First-principles data

crystal & case & method & remark & out-of-plane electric field in the film (negative if it opposes the polarization) [MV/cm] \\
\hline
(001)-oriented polar orthorhombic Hf₀.₅Zr₀.₅O₂ (space group Pca2_1) between short-circuited (110)-oriented molybdenum electrodes & thickness: 8 cation planes, alloy: ordered, electrodes: bcc Mo strained to the film, model: abrupt, single-domain, P reference: cubic fluorite, top interface: 100% Sc on the outermost cation sites and 1/2 O removed per site, P direction: bottom to top & TASK on r2SCAN+rVV10 geometries & not checked against measurements; the film became distorted at an interface & -4.4 \\
(001)-oriented polar orthorhombic Hf₀.₅Zr₀.₅O₂ (space group Pca2_1) between short-circuited (110)-oriented tungsten electrodes & 8-cation-layer film, cation-ordered, strained bcc W electrodes matching the film, abrupt single domain, cubic fluorite taken as zero polarization, Pt in place of W in the top electrode's first plane, the top interface at the tail of P & r2SCAN+rVV10 & not checked against measurements; an electrode reconstructed & -1.1 \\